Compound  Symmetry  Theory  Strength of the strongest infrared line [km/mol per formula unit]  Strength per volume of all the infrared lines [km/mol per Å³]  Share of the strongest infrared line in the strength of all [%]  Highest vibration at Γ, without the longitudinal shift [cm⁻¹]
CuMnVO4 (copper manganese vanadium oxide)  #63  r2SCAN+U  1398  60.56  28  832